Calculated properties

At the DFT-HSE06 level, Mg2BiSbO6 [R-3] shows a calculated E_gap of 4.10 eV.
According to PET-OMat-S (machine-learned potential), zinc-blende beryllium sulfide ((110)-plane biaxial strain: -1%) has a volume of 14.3 Å3/atom.
At the PET-OMAD-S (machine-learned potential) level, WMoPt2 [P4/mmm] shows a volume of 15.0 Å3/atom.
According to HSE06+D3, CuAu-ordered copper aluminum diselenide [P-4m2, #115] (-0.8% strain applied along the [110] axis) has an a of 3.880 angstrom, a lattice constant c of 5.720 angstrom, a D_calc of 4.792 g/cm^3, a mean distance to the closest neighbouring atom of 2.457 angstrom, a minimum first-shell coordination distance d_min of Cu of 2.457 angstrom and a longest Cu–X distance (X = first-shell neighbor) of 2.761 angstrom. Experiment gives unstrained CuAlSe2 (chalcopyrite, I-42d) a density of 4.69 g/cm³ (298 K).
At the DFT-r2SCAN level, the vanadium molybdenum phosphide VMoP2 [Pmc21, #26] (2:2 superlattice) shows an electrical resistivity at 300 K of 21.9 μΩ-cm.
At the PET-MAD-S 1.6 (machine-learned potential) level, Nb2Pt [I4/mcm] shows a compression modulus of 220 GPa.
At the DFT-PBEsol level, CsHF [C2/m, #12] (remark: doubtful) shows a lattice constant c of 8.420 angstrom and a mean distance to the closest neighbouring atom of 1.971 angstrom.
According to DFT-HSE06, Pd2K4SO5 [Cm, #8] has a volume of 15.6 Å3/atom.
According to MACE-MPA-0 (machine-learned potential), Co4Ni6CuAg intermetallic [I4/mmm, #139] has a formation energy from the elements of 0.06 eV/atom.
According to DFT-HSE06, the barium lanthanum titanium oxide BaLaTi2O6 [P4/mmm, #123] has a volume of 12.3 Å3/atom.
According to DFT-r2SCAN, the strontium tin selenide SrSn4Se5 [Immm, #71] (-3% strain applied along the [010] axis) has a minimum optical phonon frequency ω_min at the Γ point (imaginary modes negative) of -40.33 cm-1.
At the rVV10 level, Pt2S3Te [P3m1] (+3% biaxial strain in the (0001) plane) shows a minimum optical phonon frequency ω_min at the Γ point (imaginary modes negative) of 37.62 cm-1.
According to rVV10, the scandium silicide Sc2Si [P-3m1, #164] has a calculated E_gap of 0.00 eV.
At the MACE-MPA-0 (machine-learned potential) level, Sr2CaSe3 [P-3m1] shows a volume of 29.7 Å3/atom.
At the M08-HX level, Hf2SnS6 [P-3m1] (at 0.5 GPa) shows a calculated direct gap Eg,dir of 5.054 eV.
At the DFT-r2SCAN level, Al2Ga3AsSb4 [R3m, #160] (-2.4% strain applied along the [0001] axis) shows a volume of 27.5 Å3/atom.
At the DFT-PBEsol level, YCo2Ag intermetallic [P4/mmm, #123] (remark: without LO-TO splitting) shows a highest optical phonon frequency at Γ of 226 cm-1.
According to PET-OMat-S (machine-learned potential), the barium gold phosphide BaAu2P4 [I4/mmm, #139] has a compression modulus of 72 GPa.
At the optB88-vdW level, the platinum cobalt nickel silicide PtCoNi2Si2 [P4mm, #99] (remark: doubtful: it includes the strain energy of another functional's geometry) shows a formation energy from the elements of -0.45 eV/atom.
According to PBEsol+DMFT, Co2AgAl intermetallic [P3m1, #156] (under uniaxial strain of +2% in the [1-100] direction, other dimensions fixed) has a maximum dynamically screened moment of a d shell in the paramagnetic state of 1.330 μ_B, an instantaneous d-shell moment (maximum over sites) of 1.794 μ_B and a mass enhancement m*/m of 3.142.
According to HLE17, MoW3S7O [Pm, #6] has a harmonic average of the effective mass of holes over crystal directions of 0.846 m_0.
At the DFT-PBEsol level, LaAgInGa2 intermetallic [Imm2, #44] shows a DOS near EF (about ±0.2 eV) of 0.263 states/eV per atom, a Hill shear modulus of 36.19 GPa, a Young's modulus E in the Hill approximation of 93.85 GPa, a Drude plasma energy ħω_p averaged over directions of 3.613 eV, a ρ × λ (directional average) of 26.95 10⁻¹⁶ Ω m² and a Poisson's ratio (Hill) of 0.297.
At the DFT-PBEsol level, Cd4Se3Te [Pmmm, #47] shows a volume of 23.5 Å3/atom.
According to optB88-vdW, the iridium silicide Ir5Si [Cmmm, #65] has a DOS near EF (about ±0.2 eV) of 0.825 states/eV per atom.